| Crystal | System | Theory | Remark | E(capacitor) − E(same capacitor, polar film) [meV per formula unit] |
|---|---|---|---|---|
| (100) slab of the tetragonal P42/nmc polymorph of ZrO2 between short-circuited Ni(001) capacitor plates | d = 8 cation planes, strain-clamped to the polar phase, pseudocubic (pc) setting, in-plane 4-fold axis along the polar phase's long axis, fcc Ni coherently strained to it, sharp single-domain model | PBEsol with a finer k-mesh on r2SCAN+rVV10 geometries | not checked against measurements | 56 |
| shorted capacitor of tetragonal (P42/nmc) HfO2 (100) between O-ended IrO2(100) electrodes | 8 cation planes thick, clamped to the polar phase's lattice, pseudocubic indices, fourfold axis in the plane along the polar phase's long axis, rutile IrO2 strained to fit the film, abrupt single-domain model | LDA on r2SCAN+rVV10 geometries | not checked against measurements; the electrode is strained by up to 5.1%; the film didn't stay uniform, so its phase and any polarization are only the starting ones; an electrode reconstructed; the reference film became distorted at an interface | -11 |